| Compound | Symmetry | Case | Method | Result |
|---|---|---|---|---|
| orthorhombic Co3Rb2S4 | Ibam | (112) face, top layer half a layer of Co, then RbS, from the bulk band edges | DFT-r2SCAN | electron affinity χ 3.2 eV |
| tetragonal BaGaInMg2 | I4mm | (101) face, top layer half a layer of Ba, then Mg | DFT-r2SCAN | work function 2.6 eV |
| orthorhombic Eu2Ge | Pnma | (100) face, top layer Eu, then Eu | DFT-r2SCAN | mean tensile surface stress (τ_11 + τ_22)/2 1.1 N/m |
| tetragonal As2BaGe2 | P42mc | - | r2SCAN+rVV10 with HSE06 band edges | p-type limit of E_F − E_V -0.64 eV; n-type doping limit below the CBM -0.08 eV |
| 2H-WS2 | P63/mmc | C on S's site next to Mo on W's site | DFT-r2SCAN | lowest energy found relative to the nearest-neighbour configuration for defects 3.96 Å apart in charge state -2 -0.08 eV; lowest energy found relative to the nearest-neighbour configuration for defects 4.6 Å apart in charge state -2 -0.05 eV; lowest energy found relative to the nearest-neighbour configuration for defects 5.06 Å apart in charge state -2 -0.08 eV |
| rhombohedral Mg3O6Te | R-3 | Li substituting for Mg | r2SCAN with HSE06 band edges | E_ZPL (electron capture, initial charge 0) 3.37 eV; lattice relaxation energy for electron capture by the 0 charge state 1.40 eV; average vibrational quantum for electron capture by a centre of charge 0 61 meV; lower bound on the HR factor for electron capture at charge 0 23.1; classical barrier for nonradiative electron capture in the 0 charge state 0.70 eV; PL band maximum ħω_max for radiative capture of a CBM electron in charge state 0 1.98 eV |
| beta-N4Si3 | - | Ti–Si defect pair (Ti_Si–Si_N) | DFT-HSE06 | metastable acceptor ionization energy (0/-) 4.03 eV; metastable (0/-) thermodynamic transition level below the conduction band edge 1.75 eV; metastable (-/2-) thermodynamic transition level above the valence band edge 4.02 eV; metastable (-/2-) thermodynamic transition level below the conduction band edge 1.75 eV |
| orthorhombic Ag2S2SnTe | Cmc21 | (100) face, top layer Ag, then S | r2SCAN+rVV10 | mean tensile surface stress (τ_11 + τ_22)/2 -0.4 N/m |